Computed values

[DFT (r2SCAN)] FrCsBr2Cl2 [P-1]: transverse sound velocity v_t of the polycrystalline aggregate = 1.114 km s⁻¹, elastic-constant Debye temperature T_D = 105.5 K
[DFT (PBEsol)] Mg2HfTiN4 [P2/m, no. 10]: transverse sound velocity v_t of the polycrystalline aggregate = 4.778 km s⁻¹, elastic-constant Debye temperature T_D = 718.7 K
[DFT (PBEsol)] Bi4AsPSe3S [Cm, no. 8]: transverse sound velocity v_t of the polycrystalline aggregate = 1.678 km s⁻¹, elastic-constant Debye temperature T_D = 187.8 K
[DFT (PBEsol)] V4Ru6ZnIn [I4/mmm, no. 139]: transverse sound velocity v_t of the polycrystalline aggregate = 3.239 km s⁻¹, elastic-constant Debye temperature T_D = 450.7 K
[DFT (PBEsol)] CsRb3TeHI [Imm2]: transverse sound velocity v_t of the polycrystalline aggregate = 1.266 km s⁻¹, elastic-constant Debye temperature T_D = 121.7 K
[EAM (force field)] Ti6Co4CuAg [I4/mmm, no. 139] (remark: doubtful: it relaxed to a cell whose proportions differ from the given one's by over 8%): transverse sound velocity v_t of the polycrystalline aggregate = 2.420 km s⁻¹, elastic-constant Debye temperature T_D = 329.1 K
[PET-OMAD-S+D3(BJ) (machine-learned potential)] ZnInGaSeS2Te [P1, no. 1]: transverse sound velocity v_t of the polycrystalline aggregate = 2.116 km s⁻¹, elastic-constant Debye temperature T_D = 242.8 K
[hybrid DFT (HSE06)] BaLa [Cmmm, no. 65]: transverse sound velocity v_t of the polycrystalline aggregate = 1.334 km s⁻¹, elastic-constant Debye temperature T_D = 120.9 K
[DFT (r2SCAN)] GaTaO4 [Cmmm]: transverse sound velocity v_t of the polycrystalline aggregate = 3.736 km s⁻¹, elastic-constant Debye temperature T_D = 558.6 K
[hybrid DFT (HSE06)] PbLaZnNbO6 [R3, no. 146]: transverse sound velocity v_t of the polycrystalline aggregate = 2.435 km s⁻¹, elastic-constant Debye temperature T_D = 343.7 K
[DFT (PBEsol)] Mg3NbSbO8 [R3m, no. 160]: transverse sound velocity v_t of the polycrystalline aggregate = 3.511 km s⁻¹, elastic-constant Debye temperature T_D = 510.3 K
[PET-OMat-S (machine-learned potential)] NbMo5W2 [P-4m2, no. 115]: transverse sound velocity v_t of the polycrystalline aggregate = 2.791 km s⁻¹, elastic-constant Debye temperature T_D = 366.1 K
[PET-OMat-S (machine-learned potential)] Ca4Zn2Ni3Ru [Cm, no. 8]: transverse sound velocity v_t of the polycrystalline aggregate = 2.433 km s⁻¹, elastic-constant Debye temperature T_D = 300.2 K
[HSEsol] YInO3 [R3c]: transverse sound velocity v_t of the polycrystalline aggregate = 3.207 km s⁻¹, elastic-constant Debye temperature T_D = 452.7 K
[PET-OMat-S (machine-learned potential)] ordered Ca5Mg0.5Cd0.5 [I4/mmm, no. 139]: transverse sound velocity v_t of the polycrystalline aggregate = 2.250 km s⁻¹, elastic-constant Debye temperature T_D = 221.8 K
[DFT (r2SCAN)] GdSiO [C2/m]: transverse sound velocity v_t of the polycrystalline aggregate = 3.276 km s⁻¹, elastic-constant Debye temperature T_D = 414.4 K